At the DD-r2SCANH with spin-orbit coupling level, Ca2YSbO6 in P21/c shows a DD-r2SCANH minimum direct gap minus fundamental gap of 0.26 eV. At the DD-r2SCANH with spin-orbit coupling level, yavapaiite-type BaGe(PO4)2 in C2/m shows a DD-r2SCANH minimum direct gap minus fundamental gap of 0.14 eV. At the DD-r2SCANH with spin-orbit coupling level, kesterite Cu$_2$ZnSiTe$_4$ shows a DD-r2SCANH minimum direct gap minus fundamental gap of 0.19 eV. According to DD-r2SCANH with spin-orbit coupling, orthorhombic YV$_3$O$_9$ in C222$_1$ has a DD-r2SCANH minimum direct gap minus fundamental gap of 0.14 eV. At the DD-r2SCANH with spin-orbit coupling level, orthorhombic lanthanum tantalate shows a DD-r2SCANH minimum direct gap minus fundamental gap of 0.07 eV. At the DD-r2SCANH with spin-orbit coupling level, orthorhombic silver thiophosphate (Ag$_3$PS$_4$) in Pmn2$_1$ shows a DD-r2SCANH minimum direct gap minus fundamental gap of 0.02 eV. According to DD-r2SCANH with spin-orbit coupling, rhombohedral magnesium indium selenide (MgIn$_2$Se$_4$) in R$\bar{3}$m has a DD-r2SCANH minimum direct gap minus fundamental gap of 0.00 eV. At the DD-r2SCANH with spin-orbit coupling level, cubic tin(IV) carbonate (Sn(CO$_3$)$_2$) in Pa$\bar{3}$ shows a DD-r2SCANH minimum direct gap minus fundamental gap of 0.00 eV. According to DD-r2SCANH with spin-orbit coupling, monoclinic Cu$_2$CdTiSeS$_3$ in Cm has a DD-r2SCANH minimum direct gap minus fundamental gap of 0.18 eV. According to DD-r2SCANH with spin-orbit coupling, delafossite CuRhO$_2$ in R$\bar{3}$m has a DD-r2SCANH minimum direct gap minus fundamental gap of 0.64 eV. At the DD-r2SCANH level, SmCuS2 in P21/c (remark: 4f levels left out) shows a DD-r2SCANH minimum direct gap minus fundamental gap of 0.00 eV. According to DD-r2SCANH with spin-orbit coupling, trigonal ZnGeTeO$_6$ in P321 has a DD-r2SCANH minimum direct gap minus fundamental gap of 0.00 eV. At the DD-r2SCANH with spin-orbit coupling level, monoclinic C$_3$AsN$_3$F$_8$ in C2/c shows a DD-r2SCANH minimum direct gap minus fundamental gap of 0.00 eV. At the DD-r2SCANH with spin-orbit coupling level, tetragonal MgAg2SiTe4 in I-4, tetragonal shows a DD-r2SCANH minimum direct gap minus fundamental gap of 0.00 eV. At the DD-r2SCANH with spin-orbit coupling level, cubic zirconium molybdate in P2$_1$3 shows a DD-r2SCANH minimum direct gap minus fundamental gap of 0.10 eV. At the DD-r2SCANH with spin-orbit coupling level, monoclinic gallium niobate (GaNbO$_4$) in C2/m shows a DD-r2SCANH minimum direct gap minus fundamental gap of 0.30 eV. According to DD-r2SCANH with spin-orbit coupling, monoclinic Ag$_2$ZnSiO$_4$ in Pc has a DD-r2SCANH minimum direct gap minus fundamental gap of 0.12 eV. At the DD-r2SCANH with spin-orbit coupling level, orthorhombic Ca$_2$ZrO$_4$ in Pbam shows a DD-r2SCANH minimum direct gap minus fundamental gap of 0.00 eV. At the DD-r2SCANH with spin-orbit coupling level, rhombohedral Ba$_3$Nb$_2$O$_8$ in R$\bar{3}$ shows a DD-r2SCANH minimum direct gap minus fundamental gap of 0.11 eV. According to DD-r2SCANH with spin-orbit coupling, monoclinic zirconium trisulfide (ZrS$_3$) in P2$_1$/m has a DD-r2SCANH minimum direct gap minus fundamental gap of 0.09 eV. At the DD-r2SCANH with spin-orbit coupling level, monoclinic MgZn$_2$Te$_3$ in Cc shows a DD-r2SCANH minimum direct gap minus fundamental gap of 0.00 eV. At the DD-r2SCANH level, forsterite (magnesium orthosilicate) in Pnma shows a DD-r2SCANH minimum direct gap minus fundamental gap of 0.00 eV. At the DD-r2SCANH with spin-orbit coupling level, Cd3TeSe2 in Fdd2 shows a DD-r2SCANH minimum direct gap minus fundamental gap of 0.00 eV. According to DD-r2SCANH with spin-orbit coupling, tetragonal CuBe$_2$GaTe$_4$ in I$\bar{4}$2m has a DD-r2SCANH minimum direct gap minus fundamental gap of 0.70 eV.